Calculated properties

formula  case  method  remark  result
indium gallium oxide (amorphous, 1 In per 5 Ga)  Ga atom (bonded to 4 O; 3.57 Å from the defect) at an O vacancy (charge +2; the missing O was bonded to 3 Ga; nearest metals Ga at 1.6 Å, Ga at 2.4 Å, Ga at 3.1 Å, In at 3.3 Å and Ga at 3.6 Å)  HSE06 on r2SCAN geometries  such values missed their lab check; a learned potential made the glass; includes a lasting rearrangement of the glass  nuclear quadrupole coupling constant C_Q of ⁷¹Ga -28.3 MHz
gallium zinc oxide (amorphous, 5 Ga per 1 Zn)  Ga atom (bonded to 4 O; 3.94 Å from the defect) at interstitial H (charge -1; as H on metal; nearest metals Zn at 1.6 Å, Ga at 1.7 Å, Ga at 3.0 Å, Ga at 3.1 Å and Ga at 3.6 Å)  DFT (r2SCAN)  such values missed their lab check; a learned potential made the glass; usually not the lowest form at this charge  nuclear quadrupole coupling constant C_Q of ⁷¹Ga 13.6 MHz; asymmetry parameter of the nuclear quadrupole interaction 0.68
gallium zinc oxide (amorphous, 2 Ga per 1 Zn)  Ga atom (bonded to 4 O; 2.41 Å from the defect) at interstitial H (charge +1; as a hydroxyl; nearest metals Ga at 2.4 Å, Zn at 2.4 Å, Ga at 2.6 Å, Ga at 3.1 Å and Ga at 3.3 Å)  DFT (r2SCAN)  such values missed their lab check; a learned potential made the glass  nuclear quadrupole coupling constant C_Q of ⁷¹Ga -22.2 MHz; asymmetry parameter of the nuclear quadrupole interaction 0.72
gallium zinc oxide (amorphous, 1 Ga per 1 Zn)  Ga atom (bonded to 4 O; 3.75 Å from the defect) at an O vacancy with one H 2.2 Å away (charge -1; as H on metal; the missing O was bonded to 1 Ga and 3 Zn; the metals nearest to the vacant site are Ga at 1.5 Å, Zn at 1.7 Å, Zn at 1.8 Å, Zn at 2.0 Å and Ga at 3.3 Å)  DFT (r2SCAN)  such values missed their lab check; a learned potential made the glass; metals trap two of the electrons; the sign means little, as η is near 1  nuclear quadrupole coupling constant C_Q of ⁷¹Ga 20.8 MHz; asymmetry parameter of the nuclear quadrupole interaction 1
non-crystalline InGaZnO$_{4}$  Ga atom (bonded to 4 O; 2.55 Å from the defect) at interstitial H (charge -1; as a hydroxyl; nearest metals Ga at 2.6 Å, Ga at 2.7 Å, In at 2.9 Å, Ga at 3.0 Å and Ga at 3.4 Å)  LAK on r2SCAN geometries  such values missed their lab check; a learned potential made the glass; metals trap two of the electrons, and in HSE06 such forms are almost never as stable as charge +1; includes a lasting rearrangement of the glass; the sign means little, as η is near 1  nuclear quadrupole coupling constant C_Q of ⁷¹Ga 24.8 MHz
gallium zinc oxide (amorphous, 1 Ga per 2 Zn)  Ga atom (bonded to 4 O at 1.80 to 1.85 Å), defect-free, quenched sample 7  r2SCAN with semicore states  such values missed their lab check; a learned potential made the glass  nuclear quadrupole coupling constant C_Q of ⁷¹Ga 19.1 MHz
amorphous InGaZnO_x (In/Ga/Zn molar ratio 2/1/2)  Ga atom (bonded to 4 O; 3.10 Å from the defect) at interstitial H (charge -1; as H on metal; nearest metals Zn at 1.7 Å, Ga at 2.0 Å, Zn at 2.0 Å, Ga at 3.1 Å and Zn at 3.2 Å)  DFT (r2SCAN)  such values missed their lab check; a learned potential made the glass; usually not the lowest form at this charge  nuclear quadrupole coupling constant C_Q of ⁷¹Ga -7.2 MHz; asymmetry parameter of the nuclear quadrupole interaction 0.87
non-crystalline Ga$_{2}$O$_{3}$  Ga atom (bonded to 4 O; 3.38 Å from the defect) at an O vacancy (charge 0; the missing O was bonded to 3 Ga; nearest metals Ga at 1.4 Å, Ga at 1.7 Å, Ga at 2.3 Å, Ga at 3.3 Å and Ga at 3.4 Å)  LAK on r2SCAN geometries  such values missed their lab check; a learned potential made the glass; includes a lasting rearrangement of the glass; the sign means little, as η is near 1  nuclear quadrupole coupling constant C_Q of ⁷¹Ga 20.2 MHz
indium gallium oxide (amorphous, 1 In per 2 Ga)  Ga atom (bonded to 4 O; 3.09 Å from the defect) at an O vacancy with one H 2.3 Å away (charge -1; as H on metal; the missing O was bonded to 1 In and 3 Ga; the metals nearest to the vacant site are Ga at 1.6 Å, Ga at 1.7 Å, Ga at 2.3 Å, In at 2.7 Å and Ga at 3.3 Å)  DFT (r2SCAN)  such values missed their lab check; a learned potential made the glass; metals trap two of the electrons, and in HSE06 such forms are almost never as stable as charge +1  nuclear quadrupole coupling constant C_Q of ⁷¹Ga 14.2 MHz; asymmetry parameter of the nuclear quadrupole interaction 0.71
amorphous In-Ga-Zn oxide (In:Ga:Zn = 3:2:1)  Ga atom (bonded to 4 O at 1.81 to 1.86 Å), defect-free, quenched sample 3  r2SCAN with semicore states  such values missed their lab check; a learned potential made the glass  nuclear quadrupole coupling constant C_Q of ⁷¹Ga -13.6 MHz
amorphous InGaZnO_x (In/Ga/Zn molar ratio 1/4/1)  Ga atom (bonded to 5 O; 2.61 Å from the defect) at interstitial H (charge -1; as H on metal; nearest metals Ga at 1.5 Å, Ga at 2.6 Å, Ga at 2.6 Å, In at 2.9 Å and Zn at 3.2 Å)  HSE06 on r2SCAN geometries  such values missed their lab check; a learned potential made the glass; usually not the lowest form at this charge; includes a lasting rearrangement of the glass  nuclear quadrupole coupling constant C_Q of ⁷¹Ga 20.8 MHz
amorphous In-Ga oxide (In:Ga = 1:1)  Ga atom (bonded to 5 O; 3.27 Å from the defect) at an O vacancy holding two H (charge 0; as two H on metals; the missing O was bonded to 2 In and 2 Ga; nearest metals Ga at 2.2 Å, Ga at 2.2 Å, In at 2.3 Å, In at 2.8 Å and In at 3.4 Å)  DFT (r2SCAN)  such values missed their lab check; a learned potential made the glass  nuclear quadrupole coupling constant C_Q of ⁷¹Ga 7.7 MHz; asymmetry parameter of the nuclear quadrupole interaction 0.49
amorphous InGaZnO_x (In/Ga/Zn molar ratio 1/3/2)  Ga atom (bonded to 4 O at 1.82 to 1.89 Å) (the higher in coupling of 2 such), defect-free, quenched sample 8  LAK on r2SCAN geometries  such values missed their lab check; a learned potential made the glass  nuclear quadrupole coupling constant C_Q of ⁷¹Ga 14.9 MHz
amorphous InGaZnO_x (In/Ga/Zn molar ratio 2/3/1)  Ga atom (bonded to 5 O; 3.91 Å from the defect) at an O vacancy with one H 2.0 Å away (charge -1; as H on metal; the missing O was bonded to 1 In and 2 Ga; the metals nearest to the vacant site are In at 1.5 Å, Ga at 2.0 Å, Ga at 2.6 Å, Zn at 3.3 Å and Ga at 3.4 Å)  DFT (r2SCAN)  such values missed their lab check; a learned potential made the glass; it may ionize in a larger cell; metals trap two of the electrons, and in HSE06 such forms are almost never as stable as charge +1  nuclear quadrupole coupling constant C_Q of ⁷¹Ga 17.3 MHz; asymmetry parameter of the nuclear quadrupole interaction 0.27